Simulation summary

According to DFT (r2SCAN), NbRh₂Pt₆ (space group P4₂/mnm) has a ρλ along the worst axis of 10.1 ×10⁻¹⁶ Ω m².